Computed values

With r²SCAN+rVV10, we obtain for (CH3)3SiCl adsorbed on bare Al(111) (coverage 0.91 per nm², intact) a ΔΦ of -0.56 eV.